* D022 Pd3Ta (I4/mmm), substitutional Ni impurity at the Ta site (Ni(Ta)), 1 in every 9 substituted: HSE06 electronic DOS in a window of about ±0.4 eV centered on the Fermi energy 0.296 states/eV per atom, spin polarization near the Fermi level 4.50 %, net μ_spin per cell 1.838 Bohr magnetons, max. atomic spin moment ms 1.477 Bohr magnetons
* NbSi4Ti2V (Pmmm), substitutional Pb impurity at the Ti site (Pb(Ti)) (next to 4 Nb and 8 Si), 12.5% Pb substitution: LAK electronic DOS in a window of about ±0.4 eV centered on the Fermi energy 0.481 states/eV per atom
* CuPdSr3 (P21/m): SevenNet-0 (machine-learned potential) lowest q = 0 optical phonon frequency ν_opt (minus sign if imaginary) 34.23 cm^-1
* HfSi8TiZr2 (Amm2), neutral antisite Hf on the Zr sublattice (Hf(Zr)), calculated in a cell of 36 atoms: HSE06 electronic DOS in a window of about ±0.4 eV centered on the Fermi energy 0.214 states/eV per atom
* Fe4PtRh (F-43m), neutral antisite Rh on the Pt sublattice (Rh(Pt)), 24-atom cell, chemical potentials of the pure elements: r2SCAN defect formation enthalpy ΔHf 0.63 eV
* Zn3Zr (P63/mmc): r2SCAN electronic DOS in a window of about ±0.4 eV centered on the Fermi energy 0.372 states/eV per atom
* Ta5As2P3 (P-6m2): HSE12s electronic DOS in a window of about ±0.4 eV centered on the Fermi energy 0.121 states/eV per atom
* Cu2H2NaO10Se2 (C2/m): PBEsol+U calculated largest energy gap near the Fermi level 0.836 eV, calculated ε(lowest unoccupied) − ε(highest occupied) 0.000 eV
* Ag4In4S5Se3 (P1): HSE12s calculated bandgap energy 1.59 eV
* CdPb4STe4 (C2/m), neutral Te vacancy (V(Te)) (next to 3 Cd and 3 Pb), 30-atom cell, chemical potentials of the pure elements: MACE-MPA-0 (machine-learned potential) defect formation enthalpy ΔHf 1.25 eV
* Zn6Se5Te (Cm), neutral Zn vacancy (site 5 of 6), 36-atom cell, from the pure elements: PBEsol defect formation enthalpy ΔHf 2.87 eV
* Pb3SeSn2Te4 (I4/mmm), (110)-oriented surface, 6.3-Å-thick slab: optB88-vdW calculated bandgap energy 0.80 eV